Calculated properties

Ti5MoAu2 (space group P-4m2) by DFT-r2SCAN → density of states within about 0.2 eV of the Fermi level 0.752 states/eV per atom